Relaxed structures from a DFT study of O on C's site at the C core of the Frank partial of vacancy type in SiC (P63mc)

They can include metastable forms and reference structures, such as a clean host or a free molecule. Learned potentials proposed many of the starting structures, and made any amorphous part.

The defect in the dipole's cell (C359OSi360), relaxed in r2SCAN:
720
Lattice="15.9459 -19.0004 0.0069 16.0182 19.0004 0.1043 0 0 12.3107" pbc="T T T"
C 15.932 -9.074 0.033
Si 19.47 -8.438 0.05
C 14.189 -6.484 0.048
C 21.249 -9 0.053
C 19.477 -6.549 0.071
Si 15.977 -5.929 0.066
Si 21.232 -5.868 0.074
C 16.025 -4.058 0.099
C 21.25 -4.001 0.093
C 10.683 -3.676 0.054
Si 17.79 -3.438 0.106
Si 12.532 -3.322 0.092
C 17.871 -1.565 0.144
Si 16.131 -0.933 0.15
Si 21.358 -0.914 0.148
C 8.999 2.904 0.111
C 14.298 3.413 0.148
Si 10.741 3.758 0.139
Si 21.252 3.989 0.145
Si 16.036 4.057 0.143
C 10.695 5.615 0.106
Si 7.124 5.747 0.061
C 16.013 5.93 0.118
C 21.278 5.85 0.107
Si 12.462 6.379 0.11
Si 17.772 6.569 0.113
C 7.128 7.654 0.062
C 12.469 8.257 0.092
C 17.768 8.46 0.092
Si 10.66 8.684 0.082
Si 15.991 9.076 0.09
C 10.661 10.565 0.065
C 12.662 -1.496 0.157
Si 10.942 -0.851 0.186
C 11.011 0.93 0.249
C 16.127 0.932 0.181
Si 14.391 1.553 0.189
Si 19.542 1.55 0.215
C 19.496 3.421 0.15
C 21.278 0.915 0.3
Si 9.177 1.052 0.276
C 25.26 0.46 1.347
C 7.97 -3.325 1.449
C 4.405 -0.389 1.424
Si 6.196 0.148 1.361
Si 0.784 0.317 1.441
C 16.786 -16.759 1.481
C 18.622 -14.209 1.527
C 13.235 -14.038 1.507
Si 15.034 -13.49 1.52
Si 20.411 -13.529 1.549
C 15.041 -11.57 1.547
C 9.731 -11.096 1.523
Si 13.285 -10.82 1.54
C 7.941 -8.386 1.509
Si 11.509 -8.138 1.54
C 6.15 -5.688 1.493
Si 7.954 -5.238 1.486
C 2.595 -2.923 1.468
Si 4.406 -2.344 1.459
Si 24.227 -1.104 1.539
C 30.888 -0.31 1.549
Si 27.186 0.53 1.484
C 6.336 2.229 1.485
Si 2.671 2.867 1.479
C 20.402 -11.596 1.575
Si 18.608 -11.002 1.565
C 18.595 -9.1 1.582
C 13.261 -8.926 1.557
C 23.922 -8.748 1.6
Si 16.827 -8.458 1.578
Si 22.115 -8.308 1.596
C 16.839 -6.568 1.602
C 22.114 -6.439 1.61
C 11.508 -6.252 1.554
Si 18.606 -5.938 1.612
Si 13.331 -5.825 1.587
Si 23.861 -5.712 1.601
C 18.642 -4.065 1.638
C 13.386 -3.975 1.626
C 23.84 -3.892 1.598
Si 15.174 -3.414 1.64
Si 20.393 -3.406 1.639
Si 9.799 -3.001 1.604
Si 25.494 -2.978 1.593
C 29.103 -2.935 1.572
C 27.367 2.521 1.568
Si 29.19 3.025 1.583
Si 8.042 3.302 1.624
Si 23.88 3.801 1.578
C 8.027 5.217 1.615
C 23.935 5.648 1.592
Si 25.756 6.005 1.606
Si 9.778 6.099 1.637
Si 20.417 6.506 1.644
C 9.796 7.983 1.623
Si 7.981 8.374 1.603
C 15.123 8.422 1.633
C 20.417 8.388 1.626
Si 23.994 8.724 1.614
Si 13.329 8.942 1.628
Si 18.653 9.071 1.629
C 13.316 10.841 1.608
C 18.634 10.967 1.615
Si 11.508 11.298 1.602
Si 22.194 11.406 1.613
Si 16.85 11.626 1.609
C 11.491 13.213 1.591
C 16.826 13.546 1.592
Si 13.211 14.086 1.584
Si 18.618 14.156 1.59
Si 14.964 16.751 1.564
C 15.265 -1.55 1.681
C 20.49 -1.545 1.68
Si 13.534 -0.91 1.697
Si 18.731 -0.937 1.686
C 13.554 0.931 1.728
C 18.699 0.927 1.743
Si 16.962 1.562 1.718
C 11.682 3.325 1.687
C 16.9 3.439 1.685
C 22.096 3.359 1.688
Si 13.413 3.991 1.682
Si 18.645 4.055 1.685
C 13.374 5.843 1.654
C 18.643 5.93 1.656
Si 15.127 6.536 1.653
C 9.921 -1.17 1.766
Si 11.808 1.508 1.767
Si 22.171 1.514 1.878
C 8.729 -0.063 1.981
C 7.26 -0.575 2.645
Si 24.48 1.275 2.833
C 14.042 -16.693 3.014
Si 15.877 -16.102 3.026
Si 8.843 -7.85 3.05
C 8.825 -5.95 3.034
Si 5.299 -4.96 3.026
C 5.326 -3.017 2.998
Si 7.16 -2.52 2.95
C 1.69 -0.334 2.986
C 28.058 -0.271 3.047
Si 3.517 0.294 2.97
C 3.577 2.226 3.021
Si 5.397 2.889 3.039
C 15.916 -14.176 3.055
Si 17.716 -13.562 3.07
Si 12.384 -13.297 3.05
C 17.717 -11.641 3.097
C 12.384 -11.382 3.075
Si 15.942 -10.971 3.091
Si 21.263 -10.889 3.122
Si 10.638 -10.566 3.065
C 15.932 -9.074 3.11
C 21.249 -9 3.13
C 10.598 -8.672 3.074
Si 14.174 -8.363 3.102
Si 19.47 -8.438 3.127
Si 24.795 -8.041 3.14
C 14.189 -6.484 3.124
C 19.476 -6.549 3.148
C 24.796 -6.17 3.139
Si 15.976 -5.929 3.142
Si 10.653 -5.566 3.096
Si 26.517 -5.269 3.136
C 10.696 -3.701 3.137
Si 22.988 -3.318 3.136
C 26.489 -3.339 3.13
Si 28.153 -2.335 3.106
C 23.155 -1.421 3.11
Si 29.958 0.354 3.084
C 24.701 3.094 3.096
Si 26.546 3.325 3.117
C 5.386 4.857 3.081
C 26.604 5.249 3.141
Si 7.118 5.744 3.14
Si 23.077 6.33 3.143
C 7.126 7.652 3.14
C 10.66 10.563 3.142
Si 14.17 11.551 3.144
Si 19.531 11.579 3.149
C 14.139 13.491 3.127
C 19.516 13.498 3.131
Si 15.918 14.183 3.127
C 15.888 16.111 3.109
Si 17.706 16.741 3.107
Si 21.232 -5.868 3.151
C 16.024 -4.058 3.174
C 21.249 -4.001 3.17
Si 17.79 -3.438 3.182
Si 12.54 -3.331 3.17
C 17.869 -1.565 3.218
C 12.68 -1.506 3.241
Si 16.128 -0.934 3.222
Si 21.359 -0.915 3.225
C 8.986 2.867 3.186
C 14.298 3.411 3.222
C 19.497 3.421 3.227
Si 10.735 3.749 3.212
Si 21.252 3.99 3.222
Si 16.036 4.056 3.219
C 10.69 5.607 3.183
C 16.013 5.929 3.195
C 21.279 5.851 3.185
Si 12.459 6.376 3.187
Si 17.772 6.569 3.191
C 23.077 8.205 3.152
C 12.467 8.254 3.17
C 17.767 8.46 3.172
Si 10.659 8.682 3.159
Si 21.32 8.952 3.162
Si 15.99 9.076 3.169
C 21.298 10.841 3.154
C 15.969 10.978 3.151
Si 10.967 -0.868 3.28
C 11.027 0.92 3.333
C 16.124 0.931 3.252
Si 14.386 1.552 3.257
Si 19.544 1.55 3.291
C 21.28 0.915 3.377
Si 9.204 1.023 3.426
Si 6.343 0.236 4.337
C 25.259 0.46 4.426
C 7.992 -3.322 4.51
C 2.617 -2.907 4.54
Si 4.444 -2.311 4.525
C 4.48 -0.361 4.458
Si 0.777 0.319 4.53
C 16.782 -16.757 4.564
C 18.619 -14.206 4.608
C 13.235 -14.038 4.585
Si 15.035 -13.491 4.599
Si 20.408 -13.527 4.631
C 15.042 -11.571 4.625
C 9.732 -11.095 4.601
Si 18.607 -11.002 4.643
Si 13.286 -10.821 4.618
C 13.263 -8.927 4.635
C 7.942 -8.386 4.588
Si 11.511 -8.143 4.62
C 11.513 -6.26 4.635
C 6.158 -5.679 4.568
Si 7.963 -5.227 4.558
Si 24.227 -1.104 4.617
C 30.885 -0.309 4.632
Si 27.186 0.531 4.563
C 6.349 2.28 4.568
C 27.368 2.521 4.646
Si 2.663 2.873 4.567
Si 14.963 16.752 4.645
C 20.402 -11.595 4.653
C 18.595 -9.1 4.66
C 23.922 -8.747 4.677
Si 16.826 -8.458 4.656
Si 22.114 -8.308 4.674
C 16.838 -6.568 4.679
C 22.113 -6.439 4.688
Si 18.605 -5.938 4.689
Si 13.334 -5.828 4.666
Si 23.861 -5.712 4.678
C 18.642 -4.065 4.715
C 13.391 -3.979 4.705
C 23.84 -3.892 4.676
Si 15.178 -3.416 4.718
Si 20.393 -3.406 4.717
Si 9.813 -3.007 4.685
Si 25.494 -2.978 4.671
C 29.103 -2.935 4.651
Si 29.191 3.025 4.662
Si 8.041 3.309 4.701
Si 23.88 3.801 4.656
C 8.03 5.219 4.69
C 23.935 5.648 4.67
C 13.375 5.843 4.73
C 18.644 5.93 4.733
Si 25.756 6.005 4.684
Si 9.778 6.1 4.714
Si 15.128 6.537 4.73
Si 20.417 6.507 4.722
C 9.796 7.983 4.7
Si 7.98 8.375 4.679
C 15.123 8.422 4.711
C 20.417 8.389 4.704
Si 23.994 8.724 4.693
Si 13.329 8.942 4.705
Si 18.654 9.074 4.706
C 13.316 10.841 4.686
C 18.637 10.972 4.691
Si 11.507 11.299 4.679
Si 22.198 11.412 4.689
Si 16.853 11.631 4.686
C 11.491 13.213 4.669
C 16.834 13.552 4.668
Si 13.211 14.087 4.663
Si 18.63 14.169 4.667
C 15.276 -1.552 4.759
C 20.49 -1.545 4.756
Si 13.55 -0.912 4.776
Si 18.731 -0.938 4.762
C 13.568 0.93 4.804
C 18.701 0.927 4.817
Si 11.826 1.51 4.843
Si 16.965 1.562 4.79
C 11.684 3.325 4.758
C 16.902 3.438 4.76
C 22.095 3.359 4.766
Si 13.415 3.992 4.755
Si 18.646 4.055 4.761
C 9.949 -1.177 4.853
Si 22.17 1.514 4.956
C 8.763 -0.07 5.098
C 7.288 -0.563 5.697
Si 24.48 1.275 5.911
Si 7.176 -2.508 6.001
Si 3.571 0.301 6.034
C 14.043 -16.693 6.095
Si 15.879 -16.101 6.109
C 15.917 -14.175 6.136
Si 12.384 -13.296 6.128
Si 10.638 -10.565 6.143
Si 8.845 -7.846 6.127
C 8.828 -5.948 6.11
Si 5.307 -4.949 6.1
C 5.342 -3.006 6.067
C 1.72 -0.328 6.056
C 28.058 -0.27 6.126
C 3.593 2.232 6.098
Si 5.411 2.904 6.121
Si 17.718 -13.562 6.152
C 17.718 -11.642 6.177
C 12.384 -11.382 6.153
Si 15.943 -10.971 6.17
Si 21.263 -10.889 6.201
C 15.932 -9.074 6.188
C 21.248 -8.999 6.208
C 10.598 -8.673 6.154
Si 14.174 -8.364 6.181
Si 19.469 -8.437 6.205
Si 24.795 -8.041 6.218
C 14.189 -6.485 6.205
C 19.476 -6.548 6.226
C 24.796 -6.17 6.216
Si 15.976 -5.929 6.221
Si 21.231 -5.867 6.229
Si 10.656 -5.566 6.176
Si 26.517 -5.269 6.214
C 21.249 -4.001 6.248
C 10.707 -3.703 6.218
Si 12.547 -3.332 6.249
Si 22.987 -3.317 6.213
C 26.489 -3.339 6.208
Si 28.154 -2.334 6.184
C 23.154 -1.421 6.187
Si 29.96 0.354 6.166
C 24.7 3.094 6.174
Si 26.546 3.326 6.195
C 5.388 4.867 6.163
C 26.603 5.249 6.219
Si 7.119 5.752 6.215
Si 23.077 6.331 6.221
C 7.126 7.657 6.215
C 23.078 8.206 6.231
C 12.468 8.256 6.247
C 17.769 8.462 6.248
Si 10.659 8.684 6.236
Si 21.321 8.955 6.239
Si 15.992 9.078 6.245
C 10.66 10.565 6.219
C 21.301 10.845 6.23
C 15.971 10.981 6.228
Si 14.171 11.553 6.221
Si 19.534 11.584 6.226
C 14.142 13.494 6.204
C 19.523 13.504 6.208
Si 15.923 14.187 6.204
C 15.898 16.116 6.185
Si 17.722 16.748 6.182
C 16.025 -4.059 6.253
Si 17.791 -3.438 6.26
C 17.875 -1.566 6.296
C 12.7 -1.507 6.318
Si 16.136 -0.935 6.3
Si 21.357 -0.915 6.303
C 16.138 0.93 6.326
Si 14.407 1.553 6.328
C 8.998 2.871 6.259
C 14.304 3.413 6.296
C 19.496 3.421 6.305
Si 10.744 3.753 6.286
Si 21.252 3.989 6.3
Si 16.04 4.058 6.295
C 10.693 5.611 6.258
C 16.015 5.931 6.272
C 21.279 5.851 6.263
Si 12.462 6.379 6.264
Si 17.774 6.571 6.268
Si 10.993 -0.862 6.355
C 11.055 0.928 6.408
Si 19.541 1.55 6.369
C 21.277 0.915 6.455
Si 9.233 1.028 6.519
Si 6.374 0.234 7.416
C 4.514 -0.361 7.533
C 25.258 0.46 7.503
C 16.793 -16.757 7.644
C 6.16 -5.673 7.644
Si 7.965 -5.219 7.632
C 8 -3.318 7.583
C 2.626 -2.903 7.616
Si 4.457 -2.306 7.597
Si 0.804 0.319 7.609
Si 27.185 0.531 7.64
C 6.371 2.283 7.646
C 18.626 -14.21 7.689
C 13.235 -14.037 7.663
Si 15.034 -13.49 7.677
Si 20.415 -13.531 7.715
C 15.042 -11.57 7.703
C 20.404 -11.596 7.734
C 9.731 -11.094 7.679
Si 18.609 -11.002 7.722
Si 13.286 -10.82 7.696
C 18.595 -9.1 7.738
C 13.261 -8.926 7.713
Si 16.827 -8.458 7.734
C 7.944 -8.38 7.667
Si 11.509 -8.14 7.7
C 11.509 -6.256 7.719
Si 13.332 -5.827 7.747
Si 25.493 -2.977 7.749
C 29.106 -2.933 7.727
Si 24.226 -1.104 7.695
C 30.898 -0.307 7.708
C 27.367 2.521 7.724
Si 2.682 2.865 7.651
Si 29.19 3.026 7.74
Si 23.88 3.801 7.734
C 23.935 5.648 7.748
C 11.492 13.214 7.746
C 16.837 13.555 7.745
Si 13.213 14.088 7.74
Si 18.634 14.173 7.743
Si 14.97 16.755 7.722
C 23.922 -8.746 7.755
Si 22.114 -8.307 7.752
C 16.839 -6.568 7.758
C 22.113 -6.439 7.765
Si 18.605 -5.938 7.768
Si 23.861 -5.712 7.756
C 18.642 -4.065 7.794
C 13.389 -3.978 7.788
C 23.84 -3.891 7.753
Si 15.178 -3.417 7.799
Si 20.393 -3.406 7.795
Si 9.819 -2.998 7.757
C 15.285 -1.554 7.838
C 20.49 -1.545 7.835
Si 18.731 -0.938 7.842
Si 8.054 3.331 7.769
C 11.701 3.337 7.829
C 16.899 3.438 7.839
C 22.095 3.359 7.843
Si 13.426 3.999 7.83
Si 18.645 4.054 7.84
C 8.032 5.234 7.762
C 13.381 5.849 7.807
C 18.644 5.93 7.811
Si 25.756 6.006 7.762
Si 9.783 6.107 7.789
Si 15.132 6.54 7.806
Si 20.417 6.508 7.799
C 9.797 7.988 7.777
Si 7.981 8.377 7.757
C 15.125 8.425 7.787
C 20.417 8.39 7.781
Si 23.995 8.728 7.771
Si 13.33 8.944 7.782
Si 18.655 9.076 7.783
C 13.317 10.843 7.763
C 18.638 10.974 7.767
Si 11.508 11.3 7.756
Si 22.199 11.417 7.766
Si 16.855 11.633 7.763
C 9.977 -1.168 7.915
Si 13.563 -0.911 7.854
C 13.604 0.93 7.871
C 18.699 0.927 7.898
Si 11.88 1.525 7.898
Si 16.962 1.561 7.872
Si 22.169 1.514 8.034
C 8.798 -0.068 8.165
C 7.351 -0.573 8.755
Si 24.479 1.275 8.989
C 5.343 -3.005 9.142
Si 7.171 -2.501 9.063
C 1.744 -0.329 9.139
Si 3.634 0.285 9.138
C 14.044 -16.692 9.17
Si 15.88 -16.102 9.183
C 15.917 -14.175 9.212
Si 17.718 -13.563 9.228
Si 12.383 -13.296 9.206
C 12.383 -11.38 9.231
Si 15.943 -10.971 9.247
Si 10.636 -10.563 9.221
C 10.595 -8.669 9.232
Si 8.841 -7.837 9.208
C 8.818 -5.928 9.197
Si 5.306 -4.946 9.175
C 28.059 -0.27 9.202
Si 29.963 0.354 9.24
C 3.617 2.222 9.183
Si 5.444 2.872 9.211
C 5.4 4.854 9.247
C 17.718 -11.642 9.254
Si 21.264 -10.888 9.279
C 15.932 -9.074 9.266
C 21.249 -8.999 9.286
Si 14.175 -8.363 9.259
Si 19.47 -8.437 9.283
Si 24.796 -8.04 9.296
C 14.189 -6.484 9.283
C 19.476 -6.548 9.304
C 24.796 -6.17 9.294
Si 15.977 -5.929 9.3
Si 21.231 -5.867 9.307
Si 10.65 -5.553 9.258
Si 26.517 -5.268 9.291
C 16.025 -4.058 9.333
C 21.249 -4.001 9.326
C 10.688 -3.686 9.306
Si 17.79 -3.438 9.339
Si 12.539 -3.326 9.331
Si 22.988 -3.317 9.291
C 26.489 -3.338 9.285
Si 28.155 -2.334 9.26
C 23.154 -1.421 9.265
C 9.029 2.927 9.318
C 24.7 3.094 9.252
Si 26.545 3.326 9.272
C 26.603 5.249 9.297
C 10.704 5.624 9.335
Si 7.124 5.752 9.294
C 16.014 5.931 9.35
C 21.278 5.851 9.34
Si 23.076 6.331 9.298
Si 12.468 6.385 9.341
Si 17.773 6.57 9.346
C 7.127 7.658 9.294
C 23.077 8.206 9.307
C 12.471 8.26 9.324
C 17.768 8.461 9.324
Si 10.661 8.686 9.314
Si 21.32 8.955 9.316
Si 15.992 9.078 9.323
C 10.661 10.566 9.297
C 21.3 10.846 9.306
C 15.971 10.98 9.304
Si 14.172 11.553 9.299
Si 19.534 11.584 9.303
C 14.143 13.494 9.281
C 19.523 13.504 9.286
Si 15.924 14.188 9.28
C 15.901 16.116 9.262
Si 17.73 16.749 9.26
C 17.873 -1.565 9.377
C 12.707 -1.505 9.394
Si 16.134 -0.935 9.383
Si 21.357 -0.915 9.381
Si 11.006 -0.845 9.418
C 11.134 0.941 9.442
C 16.131 0.93 9.413
Si 14.397 1.553 9.417
Si 19.541 1.55 9.448
C 14.299 3.413 9.379
C 19.495 3.421 9.384
Si 10.763 3.774 9.358
Si 21.251 3.989 9.378
Si 16.037 4.057 9.375
C 21.277 0.915 9.533
Si 9.352 1.126 9.513
C 4.567 -0.387 10.645
Si 6.839 0.203 10.586
C 25.259 0.46 10.58
C 16.791 -16.758 10.715
C 13.235 -14.037 10.74
C 7.941 -8.382 10.744
C 6.152 -5.676 10.725
Si 7.948 -5.204 10.725
C 7.948 -3.255 10.703
C 2.622 -2.913 10.695
Si 4.454 -2.303 10.677
Si 0.798 0.317 10.675
Si 27.186 0.531 10.717
C 6.438 2.278 10.746
Si 2.68 2.865 10.718
C 18.625 -14.209 10.763
Si 15.034 -13.49 10.753
Si 20.416 -13.531 10.787
C 15.041 -11.57 10.78
C 20.404 -11.596 10.81
C 9.73 -11.095 10.756
Si 18.609 -11.002 10.799
Si 13.285 -10.819 10.774
C 18.596 -9.1 10.816
C 13.261 -8.926 10.791
C 23.922 -8.747 10.833
Si 16.827 -8.458 10.811
Si 22.115 -8.308 10.829
Si 11.509 -8.138 10.776
C 16.839 -6.568 10.835
C 22.114 -6.439 10.843
C 11.509 -6.253 10.793
Si 18.606 -5.938 10.846
Si 13.332 -5.825 10.824
Si 23.861 -5.712 10.834
C 23.84 -3.891 10.831
Si 25.494 -2.978 10.826
Si 9.78 -2.949 10.834
C 29.105 -2.934 10.804
Si 24.227 -1.104 10.772
C 30.894 -0.308 10.781
C 27.367 2.521 10.801
Si 29.19 3.026 10.816
Si 23.88 3.801 10.811
C 8.044 5.24 10.842
C 23.935 5.648 10.825
Si 25.756 6.006 10.839
Si 7.982 8.375 10.836
Si 23.994 8.726 10.848
C 13.317 10.843 10.841
C 18.635 10.969 10.842
Si 11.508 11.299 10.834
Si 22.197 11.413 10.843
Si 16.852 11.63 10.84
C 11.492 13.214 10.823
C 16.832 13.551 10.822
Si 13.212 14.087 10.817
Si 18.628 14.167 10.82
Si 14.968 16.753 10.796
C 18.642 -4.065 10.872
C 13.387 -3.976 10.866
Si 15.175 -3.415 10.876
Si 20.393 -3.406 10.873
C 15.275 -1.551 10.92
C 20.49 -1.545 10.914
C 9.913 -1.099 10.946
Si 13.549 -0.909 10.937
Si 18.731 -0.938 10.921
Si 8.077 3.341 10.853
C 11.685 3.332 10.919
C 16.899 3.439 10.919
C 22.095 3.359 10.921
Si 13.417 3.994 10.915
Si 18.644 4.055 10.918
C 13.377 5.846 10.886
C 18.643 5.93 10.889
Si 9.787 6.109 10.868
Si 15.129 6.537 10.885
Si 20.417 6.507 10.877
C 9.799 7.989 10.855
C 15.124 8.423 10.865
C 20.417 8.389 10.858
Si 13.33 8.944 10.861
Si 18.653 9.072 10.859
C 8.792 0.167 11.008
C 13.576 0.932 10.97
C 18.698 0.927 10.977
Si 11.837 1.516 11.002
Si 16.961 1.562 10.953
Si 22.169 1.514 11.111
Si 24.48 1.275 12.066
C 14.043 -16.693 12.246
C 5.283 -3.069 12.24
Si 7.073 -2.597 12.249
C 1.716 -0.334 12.208
Si 3.58 0.281 12.163
C 3.602 2.221 12.246
Si 15.878 -16.102 12.256
C 15.916 -14.176 12.288
Si 17.717 -13.563 12.302
Si 12.384 -13.296 12.283
C 17.717 -11.642 12.33
C 12.383 -11.381 12.308
Si 15.942 -10.971 12.324
Si 10.637 -10.565 12.298
C 10.595 -8.671 12.308
Si 14.175 -8.363 12.335
Si 8.842 -7.844 12.282
C 8.82 -5.939 12.268
Si 10.647 -5.55 12.325
Si 5.276 -4.988 12.26
Si 28.154 -2.334 12.338
C 23.154 -1.421 12.343
O 6.783 -0.798 12.276
C 28.059 -0.27 12.279
Si 29.961 0.354 12.315
Si 5.427 2.882 12.262
C 24.7 3.093 12.329
Si 26.546 3.325 12.349
C 5.395 4.856 12.318
C 15.894 16.112 12.339
Si 17.717 16.742 12.33
Si 21.265 -10.889 12.355
Si 24.796 -8.041 12.374
C 24.796 -6.17 12.372
Si 26.517 -5.269 12.369
Si 22.988 -3.317 12.369
C 26.489 -3.339 12.363
C 26.603 5.249 12.374
Si 23.076 6.33 12.375
C 23.077 8.205 12.384
Si 21.319 8.953 12.393
C 21.297 10.843 12.384
C 15.97 10.978 12.382
Si 14.17 11.551 12.377
Si 19.524 11.571 12.381
C 14.14 13.492 12.359
C 19.501 13.481 12.366
Si 15.92 14.183 12.357
